Within r2SCAN+U, rhombohedral Mg₂NbVO₆ [No. 146] is found to have a mean Bader charge on magnesium atoms of 1.76 e, a mean Bader charge on niobium atoms of 2.86 e, a mean Bader charge on vanadium atoms of 1.98 e and a mean Bader charge on oxygen atoms of -1.39 e.
hexagonal MnPdP [No. 189] was studied in r2SCAN, where its mean Bader charge on manganese atoms equals 0.83 e, its mean Bader charge on palladium atoms equals -0.12 e and its mean Bader charge on phosphorus atoms equals -0.71 e.
Within r2SCAN, tetragonal Ti₂In [No. 139] is found to have a mean Bader charge on titanium atoms of 0.52 e and a mean Bader charge on indium atoms of -1.04 e.
Ca2Rh2AsP [Pmc21] was studied in r2SCAN, where its mean Bader charge on calcium atoms equals 1.43 e, its mean Bader charge on rhodium atoms equals -0.71 e, its mean Bader charge on arsenic atoms equals -0.97 e and its mean Bader charge on phosphorus atoms equals -0.46 e.
rhombohedral Cs₃Y₂(NH₂)₉ [No. 167] was studied in r2SCAN, where its mean Bader charge on cesium atoms equals 0.83 e, its mean Bader charge on yttrium atoms equals 2.22 e, its mean Bader charge on nitrogen atoms equals -1.39 e and its mean Bader charge on hydrogen atoms equals 0.31 e.
Within r2SCAN+rVV10, cubic Rb₃KBr₄ [No. 221] is found to have a mean Bader charge on rubidium atoms of 0.83 e, a mean Bader charge on potassium atoms of 0.85 e and a mean Bader charge on bromine atoms of -0.84 e.
tetragonal Ba₄MnSb₄ [No. 137] was studied in r2SCAN+rVV10, where its mean Bader charge on barium atoms equals 1.31 e, its mean Bader charge on manganese atoms equals 0.52 e and its mean Bader charge on antimony atoms equals -1.44 e.
Within r2SCAN, orthorhombic Fe₈RhS₈ [No. 69] is found to have a mean Bader charge on iron atoms of 0.85 e, a mean Bader charge on rhodium atoms of 0.48 e and a mean Bader charge on sulfur atoms of -0.91 e.
Within r2SCAN+rVV10, orthorhombic K₃NbSe₄ [No. 62] is found to have a mean Bader charge on potassium atoms of 0.82 e, a mean Bader charge on niobium atoms of 1.69 e and a mean Bader charge on selenium atoms of -1.04 e.
Within r2SCAN, V2WMo [Fm-3m] is found to have a mean Bader charge on vanadium atoms of 0.69 e, a mean Bader charge on tungsten atoms of -0.93 e and a mean Bader charge on molybdenum atoms of -0.45 e.
Within r2SCAN, monoclinic Sr₃Pa₂ZrN₆ [No. 12] is found to have a mean Bader charge on strontium atoms of 1.33 e, a mean Bader charge on protactinium atoms of 2.36 e, a mean Bader charge on zirconium atoms of 2.15 e and a mean Bader charge on nitrogen atoms of -1.81 e.
Within r2SCAN, Sc6SeO12 [R-3] is found to have a mean Bader charge on scandium atoms of 2.11 e, a mean Bader charge on selenium atoms of 2.91 e and a mean Bader charge on oxygen atoms of -1.30 e.
Within r2SCAN, monoclinic Sr₃Rh₂Ga₄ [No. 12] is found to have a mean Bader charge on strontium atoms of 1.33 e, a mean Bader charge on rhodium atoms of -1.08 e and a mean Bader charge on gallium atoms of -0.46 e.
hexagonal KAmO₂(CO₃) [No. 194] was studied in r2SCAN, where its mean Bader charge on potassium atoms equals 0.89 e, its mean Bader charge on americium atoms equals 2.38 e, its mean Bader charge on carbon atoms equals 2.36 e and its mean Bader charge on oxygen atoms equals -1.13 e.
triclinic SrAgP₃O₉ [No. 2] was studied in r2SCAN, where its mean Bader charge on silver atoms equals 0.75 e, its mean Bader charge on strontium atoms equals 1.72 e, its mean Bader charge on phosphorus atoms equals 3.87 e and its mean Bader charge on oxygen atoms equals -1.56 e.
LuAl3C3 [P63/mmc] was studied in r2SCAN, where its mean Bader charge on lutetium atoms equals 1.82 e, its mean Bader charge on aluminum atoms equals 2.35 e and its mean Bader charge on carbon atoms equals -2.96 e.